DFT results

Formula  Symmetry  Case  Functional  Remark  Result
AuIn₂SnBi(112̄0) slab  P3m1  thickness t = 4.5 Å  r²SCAN+SOC  doubtful  WF 4.1 eV
Ba₅ZnIn₂  -  film, in (010) orientation,, thickness ≈ 7 Å, indices referred to the ordered cell, La substituted for the outermost Ba  WC  -  DOS within ~0.2 eV of EF 1.373 states/eV per atom
Ni₃Zn₂B  C2/m  P incorporated on the B sublattice (PB), site fraction 1/6  r²SCAN+SOC  -  DOS within ~0.4 eV of EF 0.402 states/eV per atom
Ni9Al3C  P4/mmm  -  HSE06  -  DOS within ~0.4 eV of EF 0.350 states/eV per atom
LaNiSb(112̄0) slab  P6₃/mmc  thickness t = 8.7 Å  HSEsol  doubtful: this k-mesh is coarse for a metal  EA 3.6 eV
NbPdSi(110) slab  Pnma  thickness t = 9.7 Å  PBEsol  -  DOS within ~0.2 eV of EF 0.674 states/eV per atom
CaFeO2Br  C2/m  -  PBEsol+DMFT  -  theoretical E_gap 4.1 eV
Sc₄RhPd₂Ga  R3̄m  Ag incorporated on the Pd sublattice (AgPd), site fraction 1/8  HSE06  -  DOS within ~0.4 eV of EF 0.428 states/eV per atom